compound	symmetry	system	method	remark	result
amorphous InGaZnO4	-	Zn atom (with a share of the trapped electrons; neighbours O at 1.99, 2.02 and 2.03 Å; nearest metal In at 2.55 Å; 5.51 Å from the defect) at interstitial H (charge -1; as a hydroxyl; nearest metals Zn at 2.5 Å, Ga at 2.6 Å, Ga at 2.6 Å, Zn at 2.7 Å and In at 3.0 Å)	LAK ΔSCF on r2SCAN geometries	not checked against measurements; a learned potential made the glass; it may ionize in a larger cell; metals trap two of the electrons, and in HSE06 such forms are almost never as stable as charge +1; includes a lasting rearrangement of the glass; without the cell's charged background, about 0.2 eV higher per unit of positive charge	core-level Zn 2p binding-energy shift (relative to its element's mean in the defect-free film) -0.11 eV
B_i at the CoSi₂(111)/Ru(0001) CSL interface (Si-terminated CoSi₂)	-	interfacial solute density of one atom per 0.86 nm², 7:13 surface cells in coincidence at 5.2°, ruthenium layer strained by 2% and 2%	r2SCAN	this method missed its lab check; an idealized interface, with no sites tried inside the Ru; the conductor would break within itself first	Rice-Wang change in the work of separation per solute atom (negative if embrittling) (solute on the CoSi2 fracture surface) 0.75 eV; change in the work of separation per area (solute on the CoSi2 fracture surface) 0.14 J/m²
CH3CHCH3 adsorbed on Si-terminated C54-TiSi2(111)	-	-	rev-vdW-DF2	-	shortest bond from adsorbate C to surface Si 1.94 Å; longest C-C bond length within the adsorbate 1.54 Å
gas-phase reaction Hf(MeCp)2Me(OMe) + NH3 → Hf(MeCp)2(NH2)(OMe) + CH4	-	-	transition-state theory on r2SCAN-D4//PBE0-D3(BJ)	not checked against measurements; the barrier from the reactants' complex may be much higher	log10 of the rate per molecule in s⁻¹ under 100 Pa of the co-reactant (200 °C) -8.4; log10 of the rate per molecule in s⁻¹ under 100 Pa of the co-reactant (300 °C) -6.5; log10 of the rate per molecule in s⁻¹ under 100 Pa of the co-reactant (400 °C) -5.2
RhSi growth on the Si-terminated (011) surface of MnP-type RhSi (lattice parameters b < a < c) by thermal ALD with Rh(CH₂CHCH₂)₃ first, SiH₄ second and H₂ third	-	doses: 10 Pa for 2 s then 100 Pa for 10 s then 100 Pa for 10 s, with 5 s purges	a mean-field microkinetic model on optB88-vdW//rev-vdW-DF2 (worse than guessing on published processes)	this model missed its lab check; depends on steps whose barriers are unknown; growth from the precursor alone may be false; the precursor already loosens a ligand as it lands; the model has no sink for the precursor's carbon, so any that stays limits growth; self-limited growth	net Rh growth per cycle (100 °C) 2.8 atoms/nm²; net Si growth per cycle (100 °C) 3.7 atoms/nm²; net Rh growth per cycle (200 °C) 3.8 atoms/nm²; net Si growth per cycle (200 °C) 5.1 atoms/nm²; net Rh growth per cycle (300 °C) 3.7 atoms/nm²; net Si growth per cycle (300 °C) 5.0 atoms/nm²
gaseous AlMe3⁺	-	doublet, cation of: trimethylaluminium (TMA)	ωB97X-D3(BJ)	-	zero-point energy 2.848 eV
germanium (space group Fd-3m) substitutionally doped with boron to 3.4×10²⁰ atoms/cm³ (0.781 atomic percent)	-	periodically repeated neutral dopants, lattice constants fixed at the undoped r2SCAN values, no SOC, L-point conduction band edge	TASK on r2SCAN geometries	the same calculation in HSE06 missed its lab check	rise of the absorption edge 0.427 eV; optical effective mass of the holes 0.251 m_e; unscreened plasma energy 1.37 eV
gas-phase reaction IrCp(chd) + NH3 → Ir(NH2)(chd) + CpH	-	chd: 1,3-cyclohexadiene	CCSD(T)//PBE0-D3(BJ)	not checked against measurements	reaction enthalpy at 298 K 190.3 kJ/mol
ZB AlN containing 33.3% chromium (cation basis)	-	no applied stress, one SQS realization with cell contents Al₃₂Cr₁₆N₄₈	HSE06 on r2SCAN+rVV10 geometries	not checked against measurements; an electronic state is unsure	highest filled level relative to the wurtzite phase's (aligned at the anions) 0.26 eV; lowest empty level relative to the wurtzite phase's (aligned at the anions) 0.08 eV
a free-standing (11-20) film of 10 cation layers cut from wurtzite (P63mc) AlN	-	at +2% biaxial strain, bare	r2SCAN+rVV10	not checked against measurements	mean bond length of N bound to 3 cations (at the surface) 1.81 Å; mean Bader charge of N bound to 3 cations (at the surface) -2.34 e
alpha-Al2O3	R-3c	interstitial Au, net spin 0 μB at charge +5 and 1 μB at charge +4	HISS	the same atoms are lower as another defect; one charge is never the lowest (negative U); an unsure charge correction; such values missed their lab check	vertical emission energy if radiative (electron capture at charge +5) 7.01 eV; vertical photoionization energy (hole release from charge +5) 2.43 eV
hydrogenated a-SiCN containing 21 atom % H (Si₄₆N₃₂C₂₆H₂₈ supercell)	-	reaction Si-H + NH3 → Si-NH2 + H2 of one molecule with one Si-H bond, at one 1.49 Å bond picked for a low product, with the attacked Si bonded to 1 H, 2 N and 1 C, and the leaving H to 1 Si, at the transition state	r2SCAN+rVV10	the glass is a bond-switching model	imaginary wavenumber with the rest of the glass held still 1375 cm-1; distance from the attacked Si to the leaving H 1.84 Å; distance from the attacked Si to the molecule's N 1.84 Å; distance from the molecule's N to the transferred H 1.26 Å; distance from the leaving H to the transferred H 1.08 Å
amorphous In-Ga oxide (In:Ga = 1:5)	-	O atom (bonded to 2 In and 1 Ga; 3.06 Å from the defect) at interstitial H (charge -1; as a hydroxyl; nearest metals Ga at 2.5 Å, In at 2.5 Å, Ga at 2.5 Å, Ga at 2.8 Å and In at 2.9 Å)	r2SCAN	such values missed their lab check; a learned potential made the glass; metals trap two of the electrons, and in HSE06 such forms are almost never as stable as charge +1	quadrupole coupling C_Q of ¹⁷O 5.86 MHz; field-gradient asymmetry η 0.70
amorphous SiO₂ with 4.1 OH per 100 Å² of surface	-	reaction O-H* + MoCl5 → O-MoCl4* + HCl at a full inhibitor layer of bis(dimethylamino)dimethylsilane (bound by SiMe2(NMe2)2 + H* → SiC4H12N* + C2H7N; 2.1 per nm²), at a gas pressure of 10 Pa, in a 1.45 nm² simulation cell	transition-state theory on HSE06-D3(BJ)//r2SCAN+rVV10	not checked against measurements; its electronic state is in doubt; one patch of a glass that a learned potential made; the slab has a lower form; with estimated vibrations	log10 of the net rate per site in s⁻¹, ignoring competing reactions (250 °C) -4.7; log10 of the net rate per site in s⁻¹, ignoring competing reactions (400 °C) -3.9; log10 of the net rate per site in s⁻¹, ignoring competing reactions (550 °C) -3.4
gaseous AlCl3(NCMe)	-	name: (acetonitrile)trichloroaluminium	ωB97M-V without VV10//ωB97X-D3(BJ)	-	dipole moment 9.93 D
gas-phase dissociative ionization e⁻ + As(tBu)Cl2 → As(tBu)Cl⁺ + Cl + 2 e⁻	-	-	r2SCAN-D4//ωB97X-D3(BJ)	not checked against measurements	thermochemical threshold energy at 0 K 11.17 eV
gas-phase DEA pathway of GaCl₂(OH) with GaCl₂⁻ as the ionic fragment and OH as the neutral fragment	-	-	CCSD(T)//ωB97X-D3(BJ)	not checked against measurements	thermochemical threshold energy at 0 K 1.25 eV
gas-phase dissociative ionization e⁻ + SiH3(dmp) → SiH3⁺ + dmp + 2 e⁻	-	dmp: 3-dimethylaminopropyl	PBE0-D3(BJ)//ωB97X-D3(BJ)	not checked against measurements	thermochemical threshold energy at 0 K 11.74 eV
Si–Cl bond cleavage in SiH₃-Cl by F⁻ in aqueous solution	-	associative attack at 1 molar etchant, with 3 more water molecules included explicitly	PBE0-D3(BJ)/SMD//B3LYP-D4	this method missed its lab check; no saddle was found, so a constrained structure stands in for it	Gibbs energy of the second transition state relative to the separated reactants (Si-Cl breaks, 25 °C) -6.4 kJ/mol
C₉₆H₅₄ model of a-C:H at 36 at% H	-	one HF molecule, at one cell's bottleneck, in a ring of 24 C atoms, centred 1.69 Å from the nearest atom of the undisturbed glass, closest contact H to C 1.76 Å, at the transition state	r2SCAN+rVV10	the glass is a bond-switching model	Bader charge of the molecule -0.10 e; bond length in the molecule 0.963 Å; largest displacement of an atom of the glass 0.39 Å; strain energy of the glass 0.17 eV
amorphous oxide with a metal composition of In:Ga:Zn = 1:1:2	-	Zn atom (neighbours O at 1.93, 1.94 and 1.99 Å; H at 1.72 and 1.90 Å; nearest metal Ga at 2.91 Å; 1.72 Å from the defect) at an O vacancy holding two H (charge 0; as two H on metals; the missing O was bonded to 2 In and 2 Zn; nearest metals Zn at 1.8 Å, In at 2.2 Å, In at 2.4 Å, Zn at 3.0 Å and Ga at 3.4 Å)	r2SCAN	not checked against measurements; a learned potential made the glass; with the core hole its sign may differ	initial-state Zn 1s binding-energy shift (relative to its element's mean in the defect-free film) 0.03 eV; initial-state Zn 1s binding-energy shift (relative to the same atom without the defect) 0.63 eV
decomposition of surface-bound BF₂ to surface-bound BF and F on Mo(321) with 23.4 coadsorbed B atoms per nm²	-	in-plane cell area 1.11 nm²	optB88-vdW//rev-vdW-DF2	not checked against measurements; the surface itself rearranges; the layer rearranges into a lower form than its reference; the layer has a lower arrangement that the search missed	reaction energy (each species adsorbed separately) 0.07 eV
an extra Ag atom in amorphous As2Se3	-	charge 0, mean over cells' lowest sites	DD-PBE0 on r2SCAN geometries	not checked against measurements; a learned potential made the glass; charge or spin leaves the guest in some cells; the guest binds to a flaw of the glass in some cells	solution energy (against a free Ag atom) -2.11 eV
polar orthorhombic (Pca21) ZrO2 with Nd on 6.25% of the cation sites and compensating vacancies on 1.56% of the O sites	-	(111) film at 0% biaxial strain, one quasi-random Zr30Nd2O63 cell, single domain, axis 1 the long one and 3 along the polarization as counted from fluorite	LDA	not checked against measurements	elastic constant C44 80 GPa; elastic constant C55 80 GPa; elastic constant C66 111 GPa
silicon oxycarbide (amorphous, 9 at% C, 0 at% H, model formula Si₄₂C₁₀O₆₄)	-	one CH4 molecule, guest stationary in the most stable position of one cell, its centre 3.34 Å from the nearest atom of the empty glass, nearest guest–host pair H–O at 2.77 Å	r2SCAN+rVV10	the glass is a bond-switching model	harmonic wavenumber of the guest with the glass held still (7th highest mode) 1320 cm-1; harmonic wavenumber of the guest with the glass held still (8th highest mode) 1310 cm-1; harmonic wavenumber of the guest with the glass held still (9th highest mode) 1310 cm-1; harmonic wavenumber of the guest with the glass held still (10th highest mode) 160 cm-1; harmonic wavenumber of the guest with the glass held still (11th highest mode) 130 cm-1; harmonic wavenumber of the guest with the glass held still (12th highest mode) 80 cm-1
gas-phase dissociative electron attachment e⁻ + Ge(CH2tBu)Cl3 → Ge(CH2tBu)Cl2 + Cl⁻	-	-	r2SCAN-D4//ωB97X-D3(BJ)	not checked against measurements	thermochemical threshold energy at 0 K 0.30 eV
cubic boron nitride	F4̄3m, #216	vacancy–O defect pair (V_B–O_N), charge -2, C3v symmetry, atom: the defect's O, with 3 B as neighbours	PBEsol at r2SCAN's lattice	-	single-atom (Einstein) wavenumber (stiffest axis, with all other atoms held) 734 cm-1
otherwise H-covered Si(001)-2×1	-	band of the scissor of NH2 bonded to Ge (one mode per cell) at the reacting site after the step NH3(g) → NH2* + H* (at the two atoms of one dimer (bare Ge and bare Ge)), 2.4 nm² cell	PBEsol	not checked against measurements; the product may have lower forms; rough, from few k-points	infrared intensity (per cell, summed over both in-plane directions) 8.5 km/mol
hexagonal gallium nitride	P6₃mc, #186	interstitial F atom at an edge-type threading dislocation (a-type), Burgers vector 1/3⟨11-20⟩, line along [0001], glide plane (1-100), core structure: 5/7 ring, one defect per 10.4 Å of line	r2SCAN	this method missed its lab check in Si	binding energy to the dislocation (positive if they attract, Fermi level 1.14 eV above the valence band) 4.10 eV; binding energy to the dislocation (positive if they attract, Fermi level 1.99 eV above the valence band) 3.17 eV
H-containing amorphous SiBCN (8 at.% H, simulated as Si₂₈B₂₄N₅₄C₈H₁₀)	-	one Kr atom, in the ring of 8 Si, 3 B and 11 N atoms forming one cell's bottleneck, centered 1.94 Å from the closest atom of the undeformed glass, with a closest contact of 2.37 Å between Kr and H	r2SCAN on r2SCAN+rVV10 geometries	not checked against measurements; the glass is a bond-switching model	barrier to permeation (highest point of the easiest path through the glass, relative to the free gas) 2.51 eV
polar Pca2₁ phase of Hf₀.₅Zr₀.₅O₂ with 3.12 cat.% Sr and compensating vacancies on 1.56% of O sites	-	(111) film, equibiaxial strain +2%, one SQS realization, cell contents Zr₁₆Hf₁₅SrO₆₃	r2SCAN+rVV10	-	mean Bader charge of Sr 1.59 e; mean Bader charge of Hf 2.73 e; mean Bader charge of Zr 2.69 e; mean Bader charge of O -1.36 e
unsupported (111) thin film of fluorite-structured CeO₂ (Fm-3m) with 5 cation layers	-	after adsorption of 3 H₂O per 51 Å² on each of the two surfaces	one-shot HSE06 on r2SCAN+rVV10 orbitals and geometries	not checked against measurements; sensitive to the arrangement of H; one-shot gaps come out too wide in this compound; the k-mesh can miss a band edge	electron affinity (from the bulk band edge, face with the higher vacuum level) 2.72 eV; electron affinity (from the bulk band edge, face with the lower vacuum level) 2.30 eV